Simulation summary

Crystal & Space group & System & Theory & Remark & E$_{surf}$ [J/m2] \\
\hline
Co$_5$Ga$_4$Al & P4/mmm & (1 0 1) surface, 8.3 Å film & r2SCAN meta-GGA & doubtful: the cell isn't fully relaxed & 2.1 \\
BaCaCdPAs & Cmc2$_1$ & (1 0 0) surface, 6.5 Å film & PET-OMAD-S (machine-learned potential) & - & 0.9 \\
Ta$_2$Ge & Pnma & (1 0 0) surface, 6.8 Å film & HSE06 hybrid DFT & doubtful: it includes the strain energy of another functional's geometry & 3.1 \\
AgZn4 & I4/mmm & (101) surface, 8.2 Å film & HSE06 hybrid DFT & doubtful: it includes the strain energy of another functional's geometry & 0.7 \\
Rh$_3$Ni & Pmmm & (1 1 0) surface, 10.8 Å film & r2SCAN meta-GGA & - & 2.2 \\
Ti$_4$CrAlC$_2$ & P$\bar{6}$m2 & (11$\bar{2}$0) surface, 4.5 Å film & r2SCAN meta-GGA & doubtful: the cells may be in different spin or electronic states, so their differences needn't come from the stated change & 2.6 \\
Y2NiGe & P21/m & (010) surface, 6.1 Å film & r2SCAN+rVV10 & - & 1.6 \\
CaZrIr$_2$ & P4/mmm & (1 1 0) surface, 11.4 Å film & PET-OMAD-S (machine-learned potential) & - & 1.6 \\